Simulation summary

[r2SCAN+rVV10] unsupported (001) nanosheet comprising 8 cationic layers of orthorhombic Pca21-ZrO2, c as the polar axis, unpassivated, surface polarity assigned as cleaved (remark: not checked against measurements; the film left that phase as it relaxed, and what it became depends on the search): effective coordination number in cation layer 7 (counted from the polarization's positive face) = 5.8, effective coordination number in cation layer 8 (counted from the polarization's positive face) = 4.7